Crystal & System & Method & Remark & Defect level (+2/0) above E$_{V}$ of a-In$_{2}$O$_{3}$ [eV] \\
\hline
tin on the indium site with added fluorine near the interface of a-HfO$_{2}$ on a-In$_{2}$O$_{3}$ & 0.3 Å from interface 1 on the amorphous In$_{2}$O$_{3}$ side & r2SCAN & one site in one model; the glass itself may hold the carrier; includes a wider rearrangement of the stack; involves a charge at which the stack's own anions bond to each other; its depth differs with its charge; the same calculation in HSE06 missed its lab check & 0.34 \\